{"formula": "Cu4La11Si6", "sg": "C2/m", "xc": "r²SCAN", "net magnetization [μB per atom]": 0.0}